First-principles data

1. V₇Ti₆ (#166): r²SCAN density ρ 5.44 g/cm3
2. CaSb3 (C2/m): r2SCAN+rVV10 density ρ 5.64 g/cm3
3. Sn₃GaPt₄Y₂ (#115): r²SCAN density ρ 11 g/cm3
4. tetragonal scheelite lutetium niobate: r²SCAN (remark: elastically unstable) density ρ 7.73 g/cm3
5. SnAg₂F₆ (#136): r²SCAN density ρ 5.05 g/cm3
6. NbAg₃F₈ (#21): r2SCAN+rVV10 density ρ 4.23 g/cm3
7. GaIrNiFe (#216): r²SCAN (remark: elastically unstable) density ρ 12.2 g/cm3
8. rubidium hexafluorouranate(IV) (#63): r2SCAN+U density ρ 5.45 g/cm3
9. La2Cu3AuSn4 (P-4m2): r²SCAN density ρ 8.54 g/cm3
10. Ca2Cu4Ga3Sn (P-4m2): r²SCAN density ρ 6.01 g/cm3
11. Al₂Ti₆C (#225): r²SCAN density ρ 4.21 g/cm3
12. AlGaPt₂La (#129): r²SCAN (remark: elastically unstable) density ρ 10.6 g/cm3
13. V₂B (#70): r²SCAN density ρ 5.98 g/cm3
14. BaCu2ZrSe4 (I222): r2SCAN+rVV10 density ρ 5.27 g/cm3
15. lanthanum metaphosphate (#9): r²SCAN density ρ 2.97 g/cm3 [experiment: LaP3O9 (amorphous): density 3.26 g/cm³ (melt-quenched glass)]
16. Bi₃Ga₃La₁₀ (#189): r²SCAN density ρ 6.94 g/cm3